Simulation summary

[hybrid DFT (HSE06)] ordered Hf0.5Zr0.5O2 (P-1), C_i, atomically ordered alloy: C–O nearest-neighbour bond length for charge -2 = 1.39 Å
[DFT (r2SCAN)] ordered Mg0.5Zn0.5O (Pmc21), C_Zn, atomically ordered alloy: C–O nearest-neighbour bond length for charge 0 = 1.30 Å, off-center distance of the C dopant, charge state 0 = 1.34 Å